r2SCAN+rVV10 predicts that a free-standing (100) film of 8 cation layers cut from rock salt (Fm-3m) MgO (2×2 cell, with 1 × (O replaced by 2 F) on each face per 35 Å² cell) (remark: not checked against measurements; the k-mesh can miss a band edge) has an ionization energy averaged over both surfaces of 7.03 eV, an EA (average of both surfaces) of 2.25 eV and a calculated band gap E$_g$ (counting any surface states) of 4.78 eV.

one-shot HSE06 on r2SCAN+rVV10 orbitals and geometries predicts that an isolated slab with 8 metal-atom layers built from bulk P21/c HfO$_2$ in the (110) orientation (with 3 × (O replaced by 2 F) on each face per 38 Å² cell) (remark: not checked against measurements; the k-mesh can miss a band edge) has an ionization energy averaged over both surfaces of 10.73 eV, an EA (average of both surfaces) of 4.71 eV and a calculated band gap E$_g$ (counting any surface states) of 6.03 eV.

r2SCAN+rVV10 predicts that a free-standing (100) film of 8 cation layers cut from tetragonal (P42/nmc) ZrO2 (indexed on a 3.6 × 3.6 × 5.2 Å cell, 1×2 cell, bare) (remark: the same calculation in HSE06 missed its lab check; it may have no barrier to the lower form; only metastable; the k-mesh can miss a band edge) has an ionisation potential from the bulk valence band maximum at the higher-vacuum-level face of 7.09 eV and an ionisation energy from the bulk band edge (face with the lower vacuum level) of 6.68 eV.

r2SCAN+rVV10 predicts that an isolated slab with 5 metal-atom layers built from bulk P21/c Hf$_{0.5}$Zr$_{0.5}$O$_2$ in the (111) orientation (Hf and Zr in alternate planes, with 1 HCl taken up on each face per 49 Å² cell) (remark: not checked against measurements; sensitive to the arrangement of H; the k-mesh can miss a band edge) has a depth of the valence band maximum below the higher of the two surface vacuum levels of 7.77 eV, an ionization energy (IE) on the side with the lower vacuum energy of 7.74 eV, an E$_{vac}$ − E$_{CBM}$ at the surface with the higher vacuum level of 3.67 eV, an electron affinity of the surface with the lower vacuum level of 3.64 eV and a calculated band gap E$_g$ (counting any surface states) of 4.10 eV.

r2SCAN+rVV10 gives a self-supporting (001)-cut sheet of tetragonal anatase (I41/amd) TiO$_2$ made up of 6 layers of cations (2×2 cell, with 1 × (O replaced by 2 F) on each face per 57 Å² cell) (remark: not checked against measurements; the k-mesh can miss a band edge) an ionization energy averaged over both surfaces of 7.71 eV, an EA (average of both surfaces) of 5.39 eV and a calculated band gap E$_g$ (counting any surface states) of 2.32 eV.